{"formula": "Ti2MoReRh2C3", "sg": "P6_3mc, No. 186", "case": "(0001) surface", "xc": "RPBE", "non-dissociative H2O adsorption energy with the RPBE functional [eV]": -0.17}
{"formula": "Co3B", "sg": "I-4, No. 82", "case": "(110) surface", "xc": "RPBE", "non-dissociative H2O adsorption energy with the RPBE functional [eV]": -0.33}